[r²SCAN+rVV10] (-111)-oriented monoclinic HfO2 after surface hydroxylation (2.3 × 10¹⁴ terminal and 2.3 × 10¹⁴ bridging OH groups/cm²), Hf atom (bonded to 4 Cl, and to 2 O of the surface) of intact adsorbed HfCl4, adsorbed at an areal density of 0.76/nm² (remark: partly dissociated, with a bond stretched by over 18%; at best metastable, as a reacted form is lower; a bond of the surface opens): shortest bond length Hf-Cl = 2.34 Å, longest bond length Hf-Cl = 2.79 Å, shortest bond length Hf-O (to the surface) = 2.01 Å, longest bond length Hf-O (to the surface) = 2.21 Å, height above the adsorbate-free surface's top heavy atom = 1.1 Å
[r²SCAN+rVV10] clean Ge(100)-p(2×2) with buckled dimers, Hf atom (bonded to 4 Cl, and to Ge of the surface) of intact adsorbed HfCl4, adsorbed at an areal density of 0.78/nm²: shortest bond length Hf-Cl = 2.30 Å, longest bond length Hf-Cl = 2.48 Å, bond length Hf-Ge (to the surface) = 2.72 Å, height above the adsorbate-free surface's top heavy atom = 1.9 Å
[r²SCAN+rVV10] a-SiO2 functionalized with OH at 4.1 groups/nm², Hf atom (in a molecule with no bond to the surface; bonded to 2 Cl and 10 C) of intact adsorbed HfCp2Cl2, adsorbed at an areal density of 0.69/nm² (remark: one small patch, and a learned potential made the glass; the surface is metastable, as it has a lower form): shortest bond length Hf-Cl = 2.39 Å, longest bond length Hf-Cl = 2.47 Å, shortest bond length Hf-C = 2.45 Å, longest bond length Hf-C = 2.51 Å, height above the adsorbate-free surface's top heavy atom = 1.1 Å
[r²SCAN+rVV10] Si(100)-(2×1) with one NH2 and one H coadsorbed on each dimer in a non-alternating arrangement along the row, Hf atom (bonded to 4 Cl, and to 2 N of the surface) of intact adsorbed HfCl4, adsorbed at an areal density of 0.85/nm²: shortest bond length Hf-Cl = 2.36 Å, longest bond length Hf-Cl = 2.42 Å, bond length Hf-N (to the surface) = 2.41 Å, height above the adsorbate-free surface's top heavy atom = 1.5 Å